Computed values

Calculations on interstitial oxygen (Oᵢ) in gallium mononitride (charge -1, spin 1/2, about Cs symmetry, nucleus: N with 4 Ga at 1.91 to 2.00 Å, 2.55 Å from the atom with the most spin) with DFT-HSE06 (remark: this charge is never the stable one) yield an isotropic part of the nitrogen-14 hyperfine tensor of 26.4 MHz, a ¹⁴N anisotropic hyperfine constant b (A∥ = a + 2b) of 4.73 MHz, a ¹⁴N quadrupole coupling constant e²qQ/h of -0.56 MHz, an asymmetry parameter η of 0.40, a spin-up minus spin-down electron count in the atom's Voronoi cell of 0.090 electrons and an integrated s spin density inside the atomic PAW sphere of 0.010 electrons.

With r2SCAN on HSE06 geometries, we obtain for antimony substituting for nitrogen (Sb_{N}) in β-trisilicon tetranitride (space group P6₃/m) (charge -3, spin 1/2, on the N site with 3 Si at a mean 1.74 Å, about C1 symmetry, nucleus: N with 3 Si at 1.71 to 1.82 Å, 4.61 Å from the atom with the most spin) (remark: this charge is never the stable one; in a test radical the isotropic part was over 25% off the all-electron value) an isotropic part of the nitrogen-14 hyperfine tensor of 12.4 MHz and a ¹⁴N anisotropic hyperfine constant b (A∥ = a + 2b) of 1.24 MHz.

Calculations on a vacancy on the aluminum sublattice (V_{Al}) in aluminium nitride (charge -2, spin 1/2, about Cs symmetry, nucleus: N with 3 Al at 1.87 to 1.88 Å, with the most spin) with DD-PBE0 on HSE06 geometries yield an isotropic part of the nitrogen-14 hyperfine tensor of 29.5 MHz, a ¹⁴N anisotropic hyperfine constant b (A∥ = a + 2b) of 36.9 MHz, a ¹⁴N quadrupole coupling constant e²qQ/h of 5.35 MHz and a spin-up minus spin-down electron count in the atom's Voronoi cell of 0.812 electrons.